Compound & Space group & System & Theory & Remark & Result \\
\hline
Hf4O & Pm-3m, No. 221 & - & PBEsol & - & lowest zone-centre optic mode frequency (negative when imaginary) 117.0 cm-1; e-ph coupling constant 0.390; mean free path of electrons at 300 K 5.878 nm \\
F6VZn & R-3m, No. 166 & - & AM05+SOC & - & magnetization M 0.12 μB per atom \\
CsHSn & Ama2, No. 40 & +0.75% shear strain between [010] and [100] & LDA & without LO-TO splitting & maximum zone-center phonon frequency (no LO-TO splitting) 1517 cm-1 \\
CuAl2-type NiTa2 & - & -1.5% biaxial strain in the (001) plane & PBEsol & without LO-TO splitting & maximum zone-center phonon frequency (no LO-TO splitting) 333 cm-1 \\